Within HSE06 ΔSCF on r2SCAN+rVV10 geometries, a surface Hf atom (bonded to 6 O, and to F of the adsorbate; 1.2 Å below the adsorbate-free surface's top heavy atom) beside intact adsorbed hexafluoroacetylacetone (enol) on hydroxylated monoclinic HfO2(001), with 7.6 bridging OH per nm² (coverage 0.95 per nm²) (remark: its lab check passed, but had no case like this; at best metastable, as a reacted form is lower; less sure for a transition metal in a compound) is found to have a core-level Hf 4f7/2 binding-energy shift (relative to the substrate's own line) of 0.58 eV.